Calculated properties

[r²SCAN] amorphous InGaZnO4 (cooled at 3 K/ps), Ga atom (bonded to 4 O; 3.71 Å from the defect) at interstitial H (charge -1; as H on metal; nearest metals Ga at 1.7 Å, Zn at 1.8 Å, Ga at 2.5 Å, In at 2.9 Å and In at 3.2 Å) (remark: not checked against measurements; a learned potential made the glass; usually not the lowest form at this charge; without the cell's charged background, about 0.2 eV higher per unit of positive charge; with the core hole its sign may differ): initial-state Ga 1s binding-energy shift (relative to its element's mean in the defect-free film) = -0.40 eV, initial-state Ga 1s binding-energy shift (relative to the same atom without the defect) = -0.11 eV